First-principles data

Within DFT-r2SCAN, ordered Cd0.8Hg0.2O (100) in #12 (4.8 Å thick layer) is found to have an E_surf of 1.42 J m⁻².